{"formula": "Si(100)-(2×1) surface with every surface dimer terminated by one Cl per atom", "case": "etch step (*Ge)2SiCl2 + Cl(g) → (*Ge)SiCl3 + *Ge• (Cl• breaking the Si-Ge back bond, from the Si side; once the site has reacted with 1 Cl2; Ge in place of two of the site's Si neighbours), cell area 1.18 nm²", "xc": "transition-state theory on HSE06-D3(BJ)//r2SCAN+rVV10", "remark": "this method missed its lab check on barriers; includes the strain of a crowded layer; semilocal DFT tends to lower or remove radicals' barriers; the path was followed in a higher electronic state; the saddle may be that of another motion", "log10 of the rate constant of crossing the barrier in s⁻¹ (from the adsorbed state, 25 °C)": 11.4, "log10 of the rate constant of crossing the barrier in s⁻¹ (from the adsorbed state, 250 °C)": 11.7, "log10 of the rate constant of crossing the barrier in s⁻¹ (from the adsorbed state, 600 °C)": 11.9}
{"formula": "OH-covered amorphous SiO2 (4.1 nm⁻²)", "case": "etch step (*O)2Si(OH)2 + H2O(g) + H2O(g) → (*O)Si(OH)3 + *OH + H2O(g) (H2O breaking the Si-O back bond, with a second H2O as the proton's relay), at one SiO₄ unit with initial-state Si–O distances of 1.60, 1.63, 1.64 and 1.64 Å, lateral cell area 1.45 nm²", "xc": "transition-state theory on ωB97M-V//r2SCAN+rVV10", "remark": "r2SCAN+rVV10 missed its lab check on barriers; a higher saddle may lie on the way; one patch of a glass that a learned potential made; one site of one small amorphous model; the surface is metastable, as it has a lower form", "log10 of the rate constant of crossing the barrier in s⁻¹ (from the adsorbed state, 25 °C)": -10.3, "log10 of the rate constant of crossing the barrier in s⁻¹ (from the adsorbed state, 250 °C)": -1.7, "log10 of the rate constant of crossing the barrier in s⁻¹ (from the adsorbed state, 600 °C)": 2.7}
{"formula": "otherwise clean Si(001) 2×1 surface with one Ge atom in the nearest equivalent outermost-layer site not bonded to the site", "case": "reaction SiH3* → SiH2* + H* (decomposition of an adsorbed fragment; the group's H moves to a surface Si atom that is three or more bonds from its site, and its Si atom bonds to a surface Ge atom that is two bonds from its site) at the two atoms of one dimer (Si-SiH3 and Si-H), surface supercell of 2.36 nm²", "xc": "transition-state theory on HSE06-D3(BJ)//r2SCAN+rVV10", "remark": "r2SCAN+rVV10 missed its lab check on barriers; a spin crossing wasn't calculated; a structure isn't fully relaxed", "log10 of the rate constant of crossing the barrier in s⁻¹ (400 °C)": 5.5, "log10 of the rate constant of crossing the barrier in s⁻¹ (600 °C)": 7.2, "log10 of the rate constant of crossing the barrier in s⁻¹ (800 °C)": 8.2, "log10 of the rate constant of crossing the barrier in s⁻¹ (1000 °C)": 8.9}